First-principles data

amorphous Si3N4 with 4.3×10¹⁴ cm⁻² NH2 and 4.3×10¹⁴ cm⁻² NH, reaction Ru(tmm)(CO)3 → Ru(tmm)(CO)2* + CO (Ru(tmm)(CO)3 = tricarbonyl(trimethylenemethane)ruthenium) at a full inhibitor layer of butylamine (bound by BuNH2 → C4H11N*; 1.7 per nm²), less one molecule per cell,, 1.16 nm² cell, gas at 10 Pa | transition-state theory on optB88-vdW//r²SCAN+rVV10 (remark: not checked against measurements; a lower path may exist; an unconfirmed saddle; its edge-sharing tetrahedra may be unusually reactive; one patch of a glass that a learned potential made; other bonds change too; the slab has a lower form; the top may be a constrained point on the way into the layer; with estimated vibrations) | Arrhenius activation energy Ea with the adsorbed state as initial state, T = 250 °C 1.49 eV | log k (base 10, k in s⁻¹) for the surface reaction from the adsorbed state at 250 °C -1.0 | log10 of the reverse rate constant in s⁻¹ at 250 °C 5.5 | log10 of the reaction probability per impingement at T = 250 °C -11.0
amorphous In-Zn oxide (In:Zn = 1:1), O atom (neighbours Zn at 1.96 Å (which has 4 O), Zn at 2.02 Å (4 O), In at 2.26 Å (5 O), In at 2.27 Å (6 O); 2.52 Å from the defect) at an O vacancy (charge +2; the missing O was bonded to 2 In and 1 Zn; nearest metals In at 2.1 Å, Zn at 2.2 Å, In at 2.3 Å, Zn at 2.9 Å and In at 2.9 Å), 1 eV broadening, energy scale calibrated to ZnO's measured peak | r²SCAN with a full core hole (remark: such values missed their lab check; a learned potential made the glass) | photon energy at which the O K-edge absorption cross section first reaches 0.25 Mb 531.51 eV | O K-edge absorption centroid position in the 528–548 eV window 538.10 eV | X-ray absorption peak energy Ep (O K edge, 1st of 3 peaks) 534.2 eV | absorption peak position E_peak at the O K edge (peak 2 of 3) 537.3 eV | O K-edge XANES peak position (peak 3 of 3) 545.2 eV
Si(100)-(2×1) with the dangling bond of every dimer atom saturated by one H, C atom (in C9H24HfN3; bonded to 2 H, N and C; one of 3 alike) of the adsorbed product of the step Si-H* + Hf(NEtMe)4 → Si-Hf(NEtMe)3* + HNEtMe, coverage 0.85 per nm² | r²SCAN on r²SCAN+rVV10 geometries (remark: the product may have lower forms) | atoms-in-molecules (AIM) charge on C in the ground state 0.47 e | net Bader charge of the core-ionized carbon atom, core-hole charge included -0.72 e | Bader electrons gained by the adsorbate upon core-hole creation (overestimates the charge transfer) 0.16 | initial-state C 1s CLS range over like atoms (max − min) 0.14 eV
Co substituting for Al at the Σ3 (111)[1-10] symmetric tilt grain boundary in CsCl-type NiAl, 7.04 solute atoms per nm² | LDA + Landauer transport (remark: the same calculation in r2SCAN missed its lab check on pure metals' clean boundaries; the functionals differ widely on the added resistance; what a magnetic solute adds depends strongly on the functional; may not be converged) | impurity-induced excess boundary resistance (resistance × area) 0.82 fΩ m² | specific resistance (resistance × area) 1.50 fΩ m² | mean electron reflection probability 61.9 % | Landauer conductance per unit cross-sectional area 0.4132 ×10¹⁵ S/m²
elementary step CH2CH* → CH2* + CH* on RhAl(110) with mixed Al/Rh termination | harmonic transition-state theory on RPBE//rev-vdW-DF2 (remark: the saddle has no imaginary mode on a rigid slab) | log10 of the forward rate constant in s⁻¹ at 200 °C -3.9 | log10 of the forward rate constant in s⁻¹ at 300 °C -0.9 | log10 of the forward rate constant in s⁻¹ at 400 °C 1.2 | log10 of the reverse rate coefficient in s⁻¹ per surface site at 300 °C, for unit coverages of the reacting species 8.3
*CH2CH → *CH2C + *H on t-MoSi2(112) (tetragonal phase, Si-terminated) | optB88-vdW//rev-vdW-DF2 (remark: not checked against measurements; the surface itself rearranges) | ΔE_rxn (species adsorbed separately) -0.18 eV
gas-phase reaction Ge(NMe2)2(OiPr)2 → Ge(NMe2)(OiPr)2 + NMe2 | a collision-limit estimate on r²SCAN-D4//PBE0-D3(BJ) (remark: not checked against measurements) | log10 of an upper bound on the high-pressure rate constant in s⁻¹ at 200 °C -9.0 | log10 of an upper bound on the high-pressure rate constant in s⁻¹ at 300 °C -3.8 | log10 of an upper bound on the high-pressure rate constant in s⁻¹ at 400 °C -0.1
non-crystalline InGaZnO4, H atom (neighbours Zn at 1.75 Å (which has 3 O), In at 1.87 Å (4 O); nearest O at 2.76 and 2.76 Å; H at 2.13 Å) at an O vacancy holding two H (charge +1; as two H on metals; the missing O was bonded to 2 In, 1 Ga and 1 Zn; nearest metals In at 2.1 Å, Zn at 2.2 Å, Ga at 2.3 Å, In at 2.7 Å and Zn at 3.1 Å) | r2SCAN meta-GGA (remark: a learned potential made the glass; the structure isn't a minimum in HSE06; this form is never the stable one in HSE06) | isotropic part of the ¹H hyperfine tensor 58.9 MHz | principal ¹H hyperfine coupling constant of least magnitude 54.7 MHz | middle eigenvalue of the ¹H hyperfine matrix (ordered by magnitude) 55.7 MHz | A_max(¹H) (hyperfine principal value of largest magnitude) 66.3 MHz
Cu(111) (clean surface), surface Cu atom (bonded to 9 Cu, and to S of the adsorbate; 0.1 Å above the adsorbate-free surface's top heavy atom) beside intact adsorbed H2S, coverage 1.14 per nm² | r²SCAN ΔSCF on r²SCAN+rVV10 geometries | binding energy Eb of the copper 2p3/2 level with respect to the Fermi energy after calibration to one experimental line 932.79 eV | XPS chemical shift of Cu 2p3/2 from the substrate component -0.02 eV | initial-state component of the Cu 2p3/2 binding energy shift with respect to the substrate line 0.02 eV | Cu 2p3/2 XPS shift due to final-state effects, measured from the substrate's own peak -0.04 eV
gas-phase reaction SiCl3(CH2CH2CH3) + Si(NH2)4 → SiCl2(NH2)(CH2CH2CH3) + SiCl(NH2)3, second reactant: a molecular model of an amino group; surface modeled: silicon nitride | transition-state theory with Eckart tunneling on r²SCAN-D4//ωB97X-D3(BJ) (remark: not checked against measurements; part of the path wasn't followed, so the barrier may be higher; another path may be far faster) | log₁₀ of the second-order rate constant (cm³ molecule⁻¹ s⁻¹) in the infinite-pressure limit at 100 °C -25.9 | log₁₀ of the second-order rate constant (cm³ molecule⁻¹ s⁻¹) in the infinite-pressure limit at 200 °C -23.8 | log₁₀ of the second-order rate constant (cm³ molecule⁻¹ s⁻¹) in the infinite-pressure limit at 300 °C -22.4 | log₁₀ of the second-order rate constant (cm³ molecule⁻¹ s⁻¹) in the infinite-pressure limit at 400 °C -21.4
formation of the Pt(PF3)3⁺/PF3⁻ ion pair in electron collisions with free Pt(PF3)4 molecules | B2GP-PLYP-D3(BJ)//ωB97X-D3(BJ) (remark: not checked against measurements) | thermodynamic threshold (T = 0 K) 10.22 eV
uncoated Cu2O(111) substrate, ordered monolayer of the thiol C12H23F3S (R-SH → RS* + H*, R = 12,12,12-trifluorododecyl, H* on a surface anion), 3.23 molecules per nm², 1 per cell | rev-vdW-DF2 (remark: this kind of calculation missed its lab check; such tilts were far too large; a non-stoichiometric surface may be more stable; includes a rearrangement of the surface) | θ_tilt of the chains (vs surface normal) 51 °